a-Cu-B-Ni-Zr (30 at.% B, 16 at.% Ni and 11 at.% Zr, balance Cu) by r2SCAN (remark: a learned potential made the glass) -> Kubo-Greenwood resistivity at 300 K 170 μΩ cm
amorphous Zr50Ti31Al19 by r2SCAN (remark: a learned potential made the glass) -> Kubo-Greenwood resistivity at 300 K 172 μΩ cm
a-Ta-Ni (22 at.% Ni, balance Ta) by r2SCAN (remark: a learned potential made the glass; some cells are partly ordered) -> Kubo-Greenwood resistivity at 300 K 152 μΩ cm
a-B-Mo-W-Ti (34 at.% Mo, 16 at.% W and 10 at.% Ti, balance B) by r2SCAN (remark: a learned potential made the glass) -> Kubo-Greenwood resistivity at 300 K 179 μΩ cm
glassy Ta-B-N-Nb (26 at.% B, 6 at.% N and 6 at.% Nb, balance Ta) by r2SCAN (remark: a learned potential made the glass) -> Kubo-Greenwood resistivity at 300 K 195 μΩ cm
glassy Mo-N-Ti (33 at.% N and 9 at.% Ti, balance Mo) by r2SCAN (remark: a learned potential made the glass; some cells are partly ordered) -> Kubo-Greenwood resistivity at 300 K 188 μΩ cm
a-Ca2Zr2Cu by r2SCAN (remark: a learned potential made the glass; the alloy has partly unmixed) -> Kubo-Greenwood resistivity at 300 K 175 μΩ cm
amorphous Ti56Ta18Si14Zr12 by r2SCAN (remark: a learned potential made the glass; some cells are partly ordered) -> Kubo-Greenwood resistivity at 300 K 177 μΩ cm
a-Mo7Ge3 by r2SCAN (remark: a learned potential made the glass; some cells are partly ordered) -> Kubo-Greenwood resistivity at 300 K 154 μΩ cm
a-Ni-W-B-P (35 at.% W, 15 at.% B and 8 at.% P, balance Ni) by r2SCAN (remark: a learned potential made the glass) -> Kubo-Greenwood resistivity at 300 K 175 μΩ cm
amorphous Zr67W28Si5 by r2SCAN (remark: a learned potential made the glass) -> Kubo-Greenwood resistivity at 300 K 153 μΩ cm
a-W-B-Ta-Si (27 at.% B, 15 at.% Ta and 8 at.% Si, balance W) by r2SCAN (remark: a learned potential made the glass) -> Kubo-Greenwood resistivity at 300 K 181 μΩ cm
a-Zr-Cu-Ti (33 at.% Cu and 28 at.% Ti, balance Zr) by r2SCAN (remark: a learned potential made the glass; some cells are partly ordered) -> Kubo-Greenwood resistivity at 300 K 168 μΩ cm
glassy Mo-Si (49 at.% Si, balance Mo) by r2SCAN (remark: a learned potential made the glass) -> Kubo-Greenwood resistivity at 300 K 205 μΩ cm
a-Ta-Ti-Zr (21 at.% Ti and 10 at.% Zr, balance Ta) by r2SCAN (remark: a learned potential made the glass; some cells are partly ordered) -> Kubo-Greenwood resistivity at 300 K 146 μΩ cm
a-W-Ta-Y (37 at.% Ta and 5 at.% Y, balance W) by r2SCAN (remark: a learned potential made the glass; some cells are partly ordered) -> Kubo-Greenwood resistivity at 300 K 148 μΩ cm
glassy Mo-N-W (33 at.% N and 20 at.% W, balance Mo) by r2SCAN (remark: a learned potential made the glass) -> Kubo-Greenwood resistivity at 300 K 188 μΩ cm